Calculated properties

Crystal	Space group	System	Theory	Calculated smallest valence-to-conduction band gap at the same k-point [eV]
WMoSe3Te	-	2D sheet, uniaxial strain of +1.5% parallel to the shortest primitive vector	HSE06@PBE	1.868
beta-germanium(IV) nitride	P6_3/m, No. 176	initial space group P63/m	PBE	2.193
MgSn5O6	P4mm, No. 99	-	MS2	1.381
aluminium niobate	Cmmm, No. 65	+2% (001) biaxial strain	HSE06@PBE	3.318